First-principles data

amorphous Ga-Zn-O with Ga:Zn = 1:2, O atom (neighbours Ga at 1.85 Å (which has 4 O), Zn at 2.02 Å (4 O), Zn at 2.07 Å (4 O), Zn at 2.15 Å (5 O)), defect-free, quenched sample 3, 1 eV broadening, energy scale calibrated to ZnO's measured peak / r²SCAN with half a core hole (remark: not checked against measurements; a learned potential made the glass) / cross section at the 1st of 2 maxima in the O K-edge NEXAFS spectrum 1.43 Mb / O K-edge XANES peak height (absolute cross section, 2nd of 2 peaks) 0.56 Mb